DFT results

[HSE06] Y3Cu4Si2 (space group C2/m), (001) surface, 23.0 Å film (remark: doubtful: the cells may differ in a second way, such as a distortion that only some of them made, so their differences needn't come from the stated change): work function = 3.0 eV
[HSE06] BaMg2Au (space group Cmcm), (001) surface, 4.2 Å film: work function = 2.9 eV
[rev-vdW-DF2] HfTi2C2N (space group P3m1), (11-20) surface, 9.3 Å film: work function = 3.8 eV
[HSE06] Cu2Ni5Ti(100) slab (space group I4/mmm, No. 139), 5.4 Å film: work function = 4.7 eV
[WC] AlGa2Ca4(10-11) slab (space group R-3m, No. 166), 8.7 Å film: work function = 2.1 eV
[HSE12s+SOC] Pd2PtLa2(001) slab (space group Immm, No. 71), 8.0 Å film: work function = 2.3 eV
[PBEsol] Ga3Ta5(101) slab (space group I4/mcm, No. 140), 11.3 Å film: work function = 4.3 eV
[HSEsol] Nb2Ti(101) slab (space group I4/mmm, No. 139), 12.4 Å film: work function = 3.6 eV
[r²SCAN+D3(BJ)-ATM+SOC] GaAuCa2(010) slab (space group Amm2, No. 38), 8.2 Å film: work function = 3.0 eV
[OFR2] RhNiSi4 (space group R-3m), (11-20) surface, 7.8 Å film: work function = 4.9 eV
[r²SCAN+SOC] Mo2V(001) slab (space group I4/mmm, No. 139), 4.6 Å film: work function = 3.9 eV
[r²SCAN-L] GaNi2Hf2(101) slab (space group P4/mbm, No. 127), 11.8 Å film: work function = 3.6 eV
[r²SCAN+SOC] Mo2VTi2(0001) slab (space group R-3m, No. 166), 13.5 Å film: work function = 3.5 eV
[PBEsol] Au4Y2Mg3, (10-10) film, about 8 Å thick (on the ordered crystal's own axes): work function = 3.3 eV
[PBEsol] Ba2P(001) slab (space group Fd-3m, No. 227), 16.4 Å film: work function = 2.3 eV
[PBEsol] Ga2MgSiAs4(100) slab (space group I-42m, No. 121), 14.4 Å film: work function = 4.2 eV
[PBEsol] Pt4CoV5(110) slab (space group P4/mmm, No. 123), 3.8 Å film: work function = 4.7 eV
[r²SCAN+rVV10] Ni3Si4(001) slab (space group C2/m, No. 12), 17.9 Å film: work function = 4.5 eV
[HISS+SOC] WTi2Si2(100) slab (space group P4/mbm, No. 127), 9.7 Å film: work function = 4.4 eV
[HSEsol] La4AgIn (space group P4/mmm), (110) surface, 5.5 Å film: work function = 3.2 eV
[HSE06] Zn6Pt3Ba2(10-10) slab (space group P-62m, No. 189), 6.8 Å film: work function = 2.6 eV
[r2SCAN] Y3PTe2, (10-10) film, about 11 Å thick (on the ordered crystal's own axes): work function = 3.5 eV
[EV93] HfTa2Mn3, (110) film, about 9 Å thick: work function = 4.1 eV
[r²SCAN+D3(BJ)+SOC] Sc2Pd2Ge (space group C2/c), (110) surface, 9.5 Å film: work function = 3.0 eV
[HSE03] ScAgZn2 (space group F-43m), (110) surface, 11.3 Å film: work function = 4.0 eV
[r2SCAN] Al2GaNiPd2Hf3(010) slab (space group Amm2, No. 38), 6.1 Å film: work function = 4.0 eV
[AM05] Mn2YGeSi, (100) film, about 8 Å thick: work function = 3.8 eV
[HSE06] Zn3FeSc4(110) slab (space group P4/mmm, No. 123), 4.5 Å film: work function = 3.4 eV
[r2SCAN] NbZr2HfN4(110) slab (space group P4/mmm, No. 123), 9.0 Å film: work function = 2.3 eV
[PBEsol] Cu3GeO4(010) slab (space group Pmn2_1, No. 31), 10.9 Å film: work function = 5.2 eV
[WC] In2Au3Pd4(001) slab (space group C2/m, No. 12), 8.3 Å film: work function = 4.9 eV
[r²SCAN+SOC] AgPd4(10-11) slab (space group R-3m, No. 166), 7.1 Å film: work function = 4.8 eV